Simulation summary

DFT (LDA) predicts that cubic Co3Zr [Pm-3m, no. 221] (lattice parameters set to ZrIr3 values) has a D(E) averaged from about 0.2 eV below to about 0.2 eV above EF of 1.456 states/eV per atom, an average vF of 2.027 10⁵ m/s, a spin polarization near the Fermi level of -90.15 % and a maximum atom-resolved spin moment of 1.068 μ_B. DFT-PBEsol predicts that hexagonal Ir6FeTi [P-6m2, no. 187] (remark: not the ground state) has a net magnetization of 0.24 μ_B/atom. DFT (LDA) predicts that cubic BaKSb [F-43m, no. 216] has a formation enthalpy of -0.80 eV per atom. DFT-PBEsol gives rhombohedral Cu3Co2 [R-3m, no. 166] a cell volume per atom of 10.9 A^3/atom. AM05 predicts that triclinic AgNaI6 [P-1, no. 2] (biaxially strained by +1.5% in the (001) plane) (remark: doubtful: it relaxed to a cell whose proportions differ from the given one's by over 8%) has a mh* (harmonic average over directions) of 0.225 m₀, an elastic strain energy of 0.756 meV per atom and an average in-plane normal stress (+ tensile, − compressive) of 0.195 GPa. DFT-PBEsol predicts that Co3CuAl3 [R3m] (+1.5% uniaxial strain along [0001]) (remark: doubtful) has a net magnetization of 0.35 μ_B/atom. MACE-MPA-0 (machine-learned potential) predicts that orthorhombic Ga2CoSc2 [Amm2, no. 38] has a lowest zone-center optical phonon frequency (negative if imaginary) of 83.64 cm^-1. BEEF-vdW predicts that cubic WIn2Br6 [Fm-3m, no. 225] has a cell volume per atom of 33.1 A^3/atom.